| Crystal | Case | Theory | Remark | Initial-state O 1s binding energy relative to the average for oxygen in the defect-free film [eV] | Initial-state contribution to the O 1s binding energy shift, referenced to the same atom with no defect present [eV] |
|---|---|---|---|---|---|
| amorphous InGaZnO4 (cooled at 270 K/ps) | O atom (bonded to 1 In and 2 Ga; 3.12 Å from the defect) at interstitial H (charge -1; as H on metal; nearest metals Ga at 1.5 Å, Zn at 2.5 Å, In at 2.6 Å, Zn at 2.9 Å and In at 3.3 Å) | r²SCAN | not checked against measurements; a learned potential made the glass; usually not the lowest form at this charge; without the cell's charged background, about 0.2 eV higher per unit of positive charge; with the core hole its sign may differ | 0.13 | 0.21 |